{"compound": "SrKAs", "space_group": "#216", "method": "r²SCAN", "mean electron effective mass [electron masses]": 0.22}
{"compound": "TlKH2F4", "space_group": "#97", "method": "r2SCAN+SOC", "mean electron effective mass [electron masses]": 1.25}
{"compound": "Be2Cd3S4Se", "space_group": "#160", "method": "r²SCAN", "mean electron effective mass [electron masses]": 0.22}
{"compound": "Al3CuAs2S2", "space_group": "#115", "method": "r²SCAN", "remark": "doubtful", "mean electron effective mass [electron masses]": 0.25}
{"compound": "CdHfN2", "space_group": "I-42d", "method": "HSE06", "mean electron effective mass [electron masses]": 0.46}
{"compound": "Hg2BeMgTe4", "space_group": "#121", "method": "HSE06", "mean electron effective mass [electron masses]": 0.11}
{"compound": "TlInH2S2", "space_group": "P-1", "method": "HSE06+D3(BJ)", "mean electron effective mass [electron masses]": 0.29}
{"compound": "Li2RbCsTe2", "space_group": "#99", "method": "optB88-vdW", "mean electron effective mass [electron masses]": 0.24}
{"compound": "InVPF6", "space_group": "#143", "method": "PBEsol", "mean electron effective mass [electron masses]": 1.43}
{"compound": "Al2Ca2Se5", "space_group": "#46", "method": "r²SCAN", "mean electron effective mass [electron masses]": 0.40}
{"compound": "FeRuZrSi", "space_group": "#216", "method": "AM05", "remark": "doubtful: the gap is so narrow that the bands may be inverted", "mean electron effective mass [electron masses]": 0.54}
{"compound": "SrS3", "space_group": "#113", "method": "GLLB-SC", "mean electron effective mass [electron masses]": 0.70}
{"compound": "MnCaF6", "space_group": "#166", "method": "N12", "mean electron effective mass [electron masses]": 5.07}
{"compound": "Ga2In2ScN5", "space_group": "#160", "method": "LDA", "mean electron effective mass [electron masses]": 0.14}
{"compound": "KTlSe3", "space_group": "Cmc21", "method": "PBEsol", "remark": "doubtful: the gap is so narrow that the bands may be inverted", "mean electron effective mass [electron masses]": 0.19}
{"compound": "BiGaO2S", "space_group": "P4mm", "method": "MGGAC", "mean electron effective mass [electron masses]": 0.32}